Crystal; Space group; System; Functional; Remark; Surface formation energy [J/m2]
BaThO₃; #221; (210) surface plane; r2SCAN meta-GGA; perhaps lowered by a distortion; 0.81
Pb2GeTe2Se2; P21/m; (11-1) surface; r2SCAN+rVV10; -; 0.31
A-site-ordered perovskite CaCu₃Mn₄O₁₂; -; (310) surface plane; r2SCAN meta-GGA; -; 1.52
MgCdZn₂O₄; #6; (010) surface plane; r2SCAN meta-GGA; -; 1.10
CaNi₂O₃(O₂); #59; (011) surface plane; r2SCAN meta-GGA; -; 0.78
Rb₆PdGe₂; #166; (101̄1) surface plane; r2SCAN meta-GGA; perhaps lowered by a distortion; 0.16
UCo₃Si₂; #12; (100) surface plane; DFT (PBEsol); -; 2.19
ZnP₂; #44; (011) surface plane; r2SCAN meta-GGA; -; 0.50